1. wurtzite aluminium nitride (P63mc), Co-on-Al substitution (Co_Al), charge -2, spin 1, about C1 symmetry, nucleus: Al with 4 N at 1.81 to 1.94 Å, 3.01 Å from the atom with the most spin: hybrid DFT (HSE06) ²⁷Al quadrupolar coupling constant -8.13 MHz, asymmetry parameter of the electric-field-gradient (EFG) tensor 0.60, Voronoi spin population of the atom -0.004 electrons